First-principles data

Compound; Space group; System; Theory; Remark; Stretching force constant between La and Sb (the 3 nearest Sb among the neighbors of La and of its starting site) [eV/Å²]; Stretching force constant between La and Sb (the 4th nearest Sb among the neighbors of La and of its starting site) [eV/Å²]
AlSb; F-43m; La on Al's site, neutral, La relaxed off the site, like an interstitial beside a vacancy; r²SCAN; rough, as an atom is too loosely held to be harmonic; 6.0; 1.4